First-principles data

Q: What does one-shot HSE06 on r²SCAN+rVV10 orbitals and geometries give for a free-standing (100) film of 6 cation layers cut from antipolar orthorhombic (Pbca) HfO2 (indexed on a 10.0 × 5.2 × 5.0 Å cell, with 1 H2O taken up on each face per 26 Å² cell) (remark: not checked against measurements)?
A: The energy relative to the bulk monoclinic (P21/c) phase and free H2O at 0 K is 288.5 meV per cation and the energy of the crystal that it was cut from relative to the bulk monoclinic (P21/c) phase is 56.9 meV per cation.

Q: What does PBEsol on r²SCAN+rVV10 geometries give for a free-standing (-111) film of 5 cation layers cut from monoclinic (P21/c) Hf0.5Zr0.5O2 (Hf and Zr in alternate planes, with 4 H2O taken up on each face per 44 Å² cell) (remark: not checked against measurements)?
A: The energy relative to the bulk monoclinic (P21/c) phase and free H2O at 0 K is -140.9 meV per cation.

Task: estimate the r²SCAN on r²SCAN+rVV10 geometries result for an m-ZrO$_{2}$ (-101) slab in vacuum (P21/c, 8 cation layers) (adsorbate density 5 H$_{2}$O/35 Å² on each face) (remark: not checked against measurements).
Answer: energy relative to the bulk monoclinic (P21/c) phase and free H2O at 0 K -231.3 meV per cation